DFT results

We ran HSEsol on Bi$_{8}$Ba$_{8}$AtCl$_{39}$ [P1] and found that its atomic volume is 31.3 Å3/atom.

When SnIn$_{2}$CrAs$_{4}$ [I$\bar{4}$2m] is calculated with HSE06+D3, the atomic volume is 26.2 Å3/atom.